Calculations on InGaPSb (R3m) with PBEsol yield a wavenumber of the lowest-lying optical phonon at the Brillouin zone centre (negative if imaginary) of 29.59 cm^-1.
Calculations on Tl4MnInF9 (Pmc21) with PBE+U yield a heat of formation of -2.41 eV per atom.
Calculations on WMoSSe$_{3}$ (Cm) with PBE+D3(BJ) yield an incompressibility of 58 GPa.
Calculations on GaGeSbTe$_{4}$ (I-4m2) with r²SCAN yield a heat of formation of -0.01 eV per atom.
Calculations on MgMnO$_{2}$ (P3m1) with PET-OMat-S (machine-learned potential) (remark: not the ground state) yield a wavenumber of the lowest-lying optical phonon at the Brillouin zone centre (negative if imaginary) of 132.1 cm^-1.
Calculations on TlPbI$_{2}$Br (P2$_{1}$/m) with GLLB-SC yield an electron effective mass of 0.36 m_0.
Calculations on Si5C3Ge2 (R3m) (+1% biaxial strain in the (0001) plane) with GFN1-xTB (tight binding) (remark: doubtful: it relaxed to a cell whose proportions differ from the given one's by over 8%) yield a density of states N(E) averaged over approximately E$_{F}$ ± 0.2 eV of 0.097 states/eV per atom, a strain-induced change in total energy of 1.919 meV per atom and an average in-plane stress (tensile positive) of 2.208 GPa.
Calculations on In$_{4}$Al$_{2}$NSb$_{5}$ (P3m1) with MACE-MPA-0 (machine-learned potential) yield a wavenumber of the lowest-lying optical phonon at the Brillouin zone centre (negative if imaginary) of -40.43 cm^-1.
With r²SCAN, we obtain for CdZn3Te4 (P3m1) (+2.4% biaxial strain in the (0001) plane) a harmonic average of the effective mass of holes over crystal directions of 0.269 m_0.
With optB86b-vdW, we obtain for CoMnCTe (Pmn2$_{1}$) a total magnetic moment per atom of 0.55 μ_B/atom.
Calculations on RhCo$_{4}$Ag (P-6) (biaxial ε$_{∥}$ = +4.5%, (10-10) plane) with PBEsol yield a density of states N(E) averaged over approximately E$_{F}$ ± 0.2 eV of 0.987 states/eV per atom, an electron spin polarization in an energy window around E$_{F}$ of -69.28 % and a largest local magnetic moment (spin contribution) of 1.899 μ_B.
Calculations on Ag$_{3}$CuI$_{4}$ (P-43m) (biaxial ε$_{∥}$ = +0.8%, (110) plane) with PBE yield a harmonic average of the effective mass of holes over crystal directions of 0.484 m_0, a strain-induced change in total energy of 0.521 meV per atom and an average in-plane stress (tensile positive) of 0.322 GPa.